Calculated properties

Within r2SCAN, an O atom (bonded to 1 In and 3 Zn; 3.62 Å from the defect) at an O vacancy holding one H (charge -1; as H on metal; the missing O was bonded to 2 In and 2 Zn; nearest metals In at 1.9 Å, Zn at 2.1 Å, Zn at 2.1 Å, In at 2.2 Å and Zn at 3.5 Å) in amorphous oxide of In and Zn in the atomic ratio 1:2 (remark: not checked against measurements; a learned potential made the glass; it may ionize in a larger cell; metals trap two of the electrons, and in HSE06 such forms are almost never as stable as charge +1; without the cell's charged background, about 0.2 eV higher per unit of positive charge; with the core hole its sign may differ) is found to have an initial-state O 1s binding-energy shift (relative to its element's mean in the defect-free film) of 0.38 eV and an initial-state O 1s binding-energy shift (relative to the same atom without the defect) of 0.02 eV.
An O atom (bonded to 2 In and 2 Zn; 3.39 Å from the defect) at interstitial H (charge +1; as a hydroxyl; nearest metals Zn at 2.4 Å, Zn at 2.5 Å, In at 2.6 Å, In at 2.7 Å and In at 2.7 Å) in amorphous oxide of In and Zn in the atomic ratio 1:3 was studied in r2SCAN (remark: not checked against measurements; a learned potential made the glass; without the cell's charged background, about 0.2 eV higher per unit of positive charge; with the core hole its sign may differ), where its initial-state O 1s binding-energy shift (relative to its element's mean in the defect-free film) equals 0.36 eV and its initial-state O 1s binding-energy shift (relative to the same atom without the defect) equals 0.18 eV.
Within r2SCAN, an O atom (of a hydroxyl; neighbours In at 2.09 Å (which has 6 O), In at 2.32 Å (6 O), In at 2.39 Å (7 O); H at 0.986 Å; 0.99 Å from the defect) at interstitial H (charge -1; as a hydroxyl; nearest metals In at 2.1 Å, In at 2.4 Å, In at 2.4 Å, In at 2.7 Å and In at 2.8 Å) in amorphous oxide of In and Ga in the atomic ratio 2:1 (remark: not checked against measurements; a learned potential made the glass; the structure isn't a minimum in HSE06; it may ionize in a larger cell; metals trap two of the electrons, and in HSE06 such forms are almost never as stable as charge +1; without the cell's charged background, about 0.2 eV higher per unit of positive charge; with the core hole its sign may differ) is found to have an initial-state O 1s binding-energy shift (relative to its element's mean in the defect-free film) of 0.64 eV and an initial-state O 1s binding-energy shift (relative to the same atom without the defect) of 1.00 eV.
Within r2SCAN, an O atom (bonded to 3 Ga; 2.28 Å from the defect) at an O vacancy holding two H (charge +2; as one H on metal and a hydroxyl; the missing O was bonded to 1 In, 1 Ga and 1 Zn; nearest metals Ga at 2.1 Å, Zn at 2.2 Å, In at 2.7 Å, Ga at 2.8 Å and Zn at 3.1 Å) in amorphous 1:4:1 indium-gallium-zinc oxide (remark: not checked against measurements; a learned potential made the glass; without the cell's charged background, about 0.2 eV higher per unit of positive charge; with the core hole its sign may differ) is found to have an initial-state O 1s binding-energy shift (relative to its element's mean in the defect-free film) of 0.57 eV and an initial-state O 1s binding-energy shift (relative to the same atom without the defect) of 0.19 eV.
Within r2SCAN, an O atom (bonded to 3 Ga; 2.92 Å from the defect) at an O vacancy (charge +2; the missing O was bonded to 1 In and 2 Ga; nearest metals Ga at 2.4 Å, In at 2.5 Å, Ga at 2.5 Å, In at 3.1 Å and Ga at 3.6 Å) in amorphous oxide of In and Ga in the atomic ratio 1:2 (remark: not checked against measurements; a learned potential made the glass; includes a lasting rearrangement of the glass; without the cell's charged background, about 0.2 eV higher per unit of positive charge; with the core hole its sign may differ) is found to have an initial-state O 1s binding-energy shift (relative to its element's mean in the defect-free film) of -0.09 eV and an initial-state O 1s binding-energy shift (relative to the same atom without the defect) of -0.16 eV.
An O atom (bonded to 4 In; 3.61 Å from the defect) at an O vacancy holding one H (charge -1; as H on metal; the missing O was bonded to 4 In; nearest metals In at 1.6 Å, In at 2.0 Å, In at 2.3 Å, In at 2.7 Å and In at 3.8 Å) in amorphous 4:1:1 indium-gallium-zinc oxide was studied in r2SCAN (remark: not checked against measurements; a learned potential made the glass; it may ionize in a larger cell; metals trap two of the electrons, and in HSE06 such forms are almost never as stable as charge +1; without the cell's charged background, about 0.2 eV higher per unit of positive charge; with the core hole its sign may differ), where its initial-state O 1s binding-energy shift (relative to its element's mean in the defect-free film) equals 0.03 eV and its initial-state O 1s binding-energy shift (relative to the same atom without the defect) equals -0.18 eV.
Within r2SCAN, an O atom (bonded to 2 Ga and 2 Zn; to 2 Ga and 1 Zn without the defect; 2.80 Å from the defect) at an O vacancy (charge 0; the missing O was bonded to 2 Ga and 1 Zn; nearest metals Ga at 1.0 Å, Ga at 2.0 Å, Zn at 2.4 Å, Zn at 3.1 Å and Zn at 3.6 Å) in amorphous 1:3:6 indium-gallium-zinc oxide (remark: not checked against measurements; a learned potential made the glass; with the core hole its sign may differ) is found to have an initial-state O 1s binding-energy shift (relative to its element's mean in the defect-free film) of 0.42 eV and an initial-state O 1s binding-energy shift (relative to the same atom without the defect) of 0.54 eV.
Within r2SCAN, an O atom (neighbours Ga at 1.85 Å (which has 3 O), Zn at 1.93 Å (5 O), In at 2.07 Å (5 O); 2.33 Å from the defect) at an O vacancy (charge 0; the missing O was bonded to 1 In and 2 Ga; nearest metals Ga at 1.1 Å, Ga at 1.7 Å, In at 2.6 Å, In at 3.0 Å and Zn at 3.3 Å) in amorphous In-Ga-Zn oxide (In:Ga:Zn = 2:1:1) (remark: not checked against measurements; a learned potential made the glass; with the core hole its sign may differ) is found to have an initial-state O 1s binding-energy shift (relative to its element's mean in the defect-free film) of -0.06 eV and an initial-state O 1s binding-energy shift (relative to the same atom without the defect) of 0.39 eV.
An O atom (bonded to 2 In and 1 Ga; 3.99 Å from the defect) at an O vacancy with one H 3.7 Å away (charge -1; as H on metal; the missing O was bonded to 1 In, 1 Ga and 2 Zn; the metals nearest to the vacant site are Ga at 1.2 Å, Ga at 1.7 Å, Ga at 2.8 Å, Zn at 3.0 Å and In at 3.3 Å) in a-InGaZnO4 (cooling rate 3 K/ps) was studied in r2SCAN (remark: not checked against measurements; a learned potential made the glass; it may ionize in a larger cell; metals trap two of the electrons, and in HSE06 such forms are almost never as stable as charge +1; without the cell's charged background, about 0.2 eV higher per unit of positive charge; with the core hole its sign may differ), where its initial-state O 1s binding-energy shift (relative to its element's mean in the defect-free film) equals -0.39 eV and its initial-state O 1s binding-energy shift (relative to the same atom without the defect) equals 0.10 eV.
An O atom (bonded to 2 Ga and 1 Zn; 2.62 Å from the defect) at an O vacancy holding one H (charge -1; as H on metal; the missing O was bonded to 2 Ga and 1 Zn; nearest metals Ga at 1.4 Å, Zn at 1.8 Å, Ga at 2.2 Å, Ga at 3.1 Å and Ga at 3.2 Å) in amorphous Ga-Zn oxide (Ga:Zn = 2:1) was studied in r2SCAN (remark: not checked against measurements; a learned potential made the glass; metals trap two of the electrons; without the cell's charged background, about 0.2 eV higher per unit of positive charge; with the core hole its sign may differ), where its initial-state O 1s binding-energy shift (relative to its element's mean in the defect-free film) equals 0.03 eV and its initial-state O 1s binding-energy shift (relative to the same atom without the defect) equals 0.03 eV.
An O atom (of a hydroxyl; neighbours In at 2.22 Å (which has 6 O), In at 2.25 Å (6 O), In at 2.37 Å (6 O); H at 0.983 Å; 0.98 Å from the defect) at interstitial H (charge +1; as a hydroxyl; nearest metals In at 2.7 Å, In at 2.8 Å, Zn at 2.8 Å, In at 2.9 Å and In at 3.1 Å) in amorphous oxide of In and Zn in the atomic ratio 2:1 was studied in r2SCAN (remark: not checked against measurements; a learned potential made the glass; without the cell's charged background, about 0.2 eV higher per unit of positive charge; with the core hole its sign may differ), where its initial-state O 1s binding-energy shift (relative to its element's mean in the defect-free film) equals 0.69 eV and its initial-state O 1s binding-energy shift (relative to the same atom without the defect) equals 0.95 eV.
An O atom (bonded to 1 Ga and 3 Zn; to 2 Ga and 2 Zn without the defect; 4.00 Å from the defect) at an O vacancy with one H 3.9 Å away (charge -1; as H on metal; the missing O was bonded to 3 Ga; the metals nearest to the vacant site are Ga at 1.3 Å, Ga at 1.5 Å, Zn at 1.8 Å, Zn at 3.2 Å and Zn at 3.3 Å) in amorphous oxide of Ga and Zn in the atomic ratio 1:1 was studied in r2SCAN (remark: not checked against measurements; a learned potential made the glass; metals trap two of the electrons; without the cell's charged background, about 0.2 eV higher per unit of positive charge; with the core hole its sign may differ), where its initial-state O 1s binding-energy shift (relative to its element's mean in the defect-free film) equals -0.30 eV and its initial-state O 1s binding-energy shift (relative to the same atom without the defect) equals -0.46 eV.
Within r2SCAN, an O atom (bonded to 3 In; 2.62 Å from the defect) at interstitial H (charge -1; as H on metal; nearest metals In at 1.7 Å, In at 2.0 Å, In at 3.1 Å, In at 3.5 Å and Ga at 3.7 Å) in amorphous 10:1:1 indium-gallium-zinc oxide (remark: not checked against measurements; a learned potential made the glass; usually not the lowest form at this charge; without the cell's charged background, about 0.2 eV higher per unit of positive charge; with the core hole its sign may differ) is found to have an initial-state O 1s binding-energy shift (relative to its element's mean in the defect-free film) of -0.32 eV and an initial-state O 1s binding-energy shift (relative to the same atom without the defect) of -0.04 eV.
Within r2SCAN, an O atom (bonded to 1 Ga and 3 Zn; 2.83 Å from the defect) at interstitial H (charge -1; as H on metal; nearest metals Zn at 1.7 Å, Ga at 1.8 Å, Ga at 2.7 Å, Zn at 2.8 Å and Zn at 3.0 Å) in amorphous oxide of Ga and Zn in the atomic ratio 1:2 (remark: not checked against measurements; a learned potential made the glass; usually not the lowest form at this charge; includes a lasting rearrangement of the glass; without the cell's charged background, about 0.2 eV higher per unit of positive charge; with the core hole its sign may differ) is found to have an initial-state O 1s binding-energy shift (relative to its element's mean in the defect-free film) of 0.31 eV and an initial-state O 1s binding-energy shift (relative to the same atom without the defect) of -0.27 eV.
An O atom (bonded to 4 In; 2.76 Å from the defect) at an O vacancy holding one H (charge +1; as H on metal; the missing O was bonded to 4 In; nearest metals In at 2.0 Å, In at 2.3 Å, In at 2.4 Å, In at 2.8 Å and In at 4.0 Å) in In2O3 in the amorphous phase was studied in r2SCAN (remark: not checked against measurements; a learned potential made the glass; without the cell's charged background, about 0.2 eV higher per unit of positive charge; with the core hole its sign may differ), where its initial-state O 1s binding-energy shift (relative to its element's mean in the defect-free film) equals 0.79 eV and its initial-state O 1s binding-energy shift (relative to the same atom without the defect) equals 0.33 eV.
An O atom (bonded to 2 In and 2 Zn; 2.75 Å from the defect) at an O vacancy (charge 0; the missing O was bonded to 1 In and 3 Zn; nearest metals In at 1.8 Å, Zn at 1.9 Å, Zn at 2.1 Å, Zn at 2.7 Å and Zn at 3.7 Å) in amorphous 5:1:6 indium-gallium-zinc oxide was studied in r2SCAN (remark: not checked against measurements; a learned potential made the glass; with the core hole its sign may differ), where its initial-state O 1s binding-energy shift (relative to its element's mean in the defect-free film) equals 0.42 eV and its initial-state O 1s binding-energy shift (relative to the same atom without the defect) equals 0.49 eV.
Within r2SCAN, an O atom (bonded to 2 In and 2 Zn; 2.85 Å from the defect) at an O vacancy holding one H (charge +1; as H on metal; the missing O was bonded to 1 In and 3 Zn; nearest metals Zn at 2.0 Å, In at 2.2 Å, Zn at 2.3 Å, In at 3.0 Å and Zn at 3.1 Å) in amorphous oxide of In and Zn in the atomic ratio 1:1 (remark: not checked against measurements; a learned potential made the glass; includes a lasting rearrangement of the glass; without the cell's charged background, about 0.2 eV higher per unit of positive charge; with the core hole its sign may differ) is found to have an initial-state O 1s binding-energy shift (relative to its element's mean in the defect-free film) of 0.01 eV and an initial-state O 1s binding-energy shift (relative to the same atom without the defect) of 0.22 eV.
Within r2SCAN, an O atom (bonded to 2 Ga and 1 Zn; 3.59 Å from the defect) at interstitial H (charge -1; as a hydroxyl; nearest metals Ga at 2.4 Å, Ga at 2.7 Å, Ga at 2.7 Å, In at 2.7 Å and In at 2.8 Å) in amorphous 1:3:2 indium-gallium-zinc oxide (remark: not checked against measurements; a learned potential made the glass; metals trap two of the electrons, and in HSE06 such forms are almost never as stable as charge +1; without the cell's charged background, about 0.2 eV higher per unit of positive charge; with the core hole its sign may differ) is found to have an initial-state O 1s binding-energy shift (relative to its element's mean in the defect-free film) of 0.10 eV and an initial-state O 1s binding-energy shift (relative to the same atom without the defect) of -0.35 eV.
An O atom (bonded to 1 In and 2 Ga; 2.84 Å from the defect) at an O vacancy holding one H (charge -1; as H on metal; the missing O was bonded to 1 In, 2 Ga and 1 Zn; nearest metals Ga at 1.6 Å, Ga at 1.8 Å, Zn at 2.5 Å, In at 2.8 Å and Ga at 3.3 Å) in amorphous 2:3:1 indium-gallium-zinc oxide was studied in r2SCAN (remark: not checked against measurements; a learned potential made the glass; metals trap two of the electrons, and in HSE06 such forms are almost never as stable as charge +1; without the cell's charged background, about 0.2 eV higher per unit of positive charge; with the core hole its sign may differ), where its initial-state O 1s binding-energy shift (relative to its element's mean in the defect-free film) equals -0.54 eV and its initial-state O 1s binding-energy shift (relative to the same atom without the defect) equals 0.03 eV.
Within r2SCAN, an O atom (bonded to 1 In, 1 Ga and 2 Zn; 2.95 Å from the defect) at an O vacancy holding two H (charge 0; as two H on metals; the missing O was bonded to 3 In and 1 Zn; nearest metals In at 2.0 Å, Zn at 2.1 Å, In at 2.2 Å, In at 2.3 Å and Zn at 3.6 Å) in amorphous 2:1:2 indium-gallium-zinc oxide (remark: not checked against measurements; a learned potential made the glass; with the core hole its sign may differ) is found to have an initial-state O 1s binding-energy shift (relative to its element's mean in the defect-free film) of 0.31 eV and an initial-state O 1s binding-energy shift (relative to the same atom without the defect) of -0.12 eV.
Within r2SCAN, an O atom (bonded to 3 Ga; 3.01 Å from the defect) at interstitial H (charge +1; as a hydroxyl; nearest metals Ga at 2.2 Å, Ga at 2.5 Å, In at 2.6 Å, Ga at 2.8 Å and Ga at 3.0 Å) in amorphous oxide of In and Ga in the atomic ratio 1:5 (remark: not checked against measurements; a learned potential made the glass; without the cell's charged background, about 0.2 eV higher per unit of positive charge; with the core hole its sign may differ) is found to have an initial-state O 1s binding-energy shift (relative to its element's mean in the defect-free film) of 0.25 eV and an initial-state O 1s binding-energy shift (relative to the same atom without the defect) of 0.22 eV.
Within r2SCAN, an O atom (bonded to 2 Ga and 1 Zn; to 3 Ga without the defect; 3.90 Å from the defect) at an O vacancy with one H 2.4 Å away (charge -1; as H on metal; the missing O was bonded to 3 Ga; the metals nearest to the vacant site are Ga at 1.4 Å, Zn at 2.0 Å, Ga at 2.3 Å, Zn at 3.0 Å and Ga at 3.2 Å) in amorphous 1:2:1 indium-gallium-zinc oxide (remark: not checked against measurements; a learned potential made the glass; metals trap two of the electrons, and in HSE06 such forms are almost never as stable as charge +1; without the cell's charged background, about 0.2 eV higher per unit of positive charge; with the core hole its sign may differ) is found to have an initial-state O 1s binding-energy shift (relative to its element's mean in the defect-free film) of -0.44 eV and an initial-state O 1s binding-energy shift (relative to the same atom without the defect) of -0.25 eV.
An O atom (of a hydroxyl; neighbours Ga at 2.07 Å (which has 4 O), In at 2.20 Å (6 O), In at 2.26 Å (7 O); H at 0.979 Å; 0.98 Å from the defect) at interstitial H (charge -1; as a hydroxyl; nearest metals Ga at 2.6 Å, Ga at 2.6 Å, In at 2.6 Å, Ga at 2.6 Å and In at 2.7 Å) in amorphous 3:2:1 indium-gallium-zinc oxide was studied in r2SCAN (remark: not checked against measurements; a learned potential made the glass; it may ionize in a larger cell; metals trap two of the electrons, and in HSE06 such forms are almost never as stable as charge +1; without the cell's charged background, about 0.2 eV higher per unit of positive charge; with the core hole its sign may differ), where its initial-state O 1s binding-energy shift (relative to its element's mean in the defect-free film) equals 0.65 eV and its initial-state O 1s binding-energy shift (relative to the same atom without the defect) equals 0.81 eV.
Within r2SCAN, an O atom (bonded to 4 Zn; 3.46 Å from the defect) at interstitial H (charge -1; as H on metal; nearest metals Zn at 1.6 Å, Ga at 2.2 Å, Ga at 2.6 Å, Ga at 3.0 Å and Zn at 3.1 Å) in amorphous 1:1:4 indium-gallium-zinc oxide (remark: not checked against measurements; a learned potential made the glass; usually not the lowest form at this charge; includes a lasting rearrangement of the glass; without the cell's charged background, about 0.2 eV higher per unit of positive charge; with the core hole its sign may differ) is found to have an initial-state O 1s binding-energy shift (relative to its element's mean in the defect-free film) of 0.53 eV and an initial-state O 1s binding-energy shift (relative to the same atom without the defect) of -0.11 eV.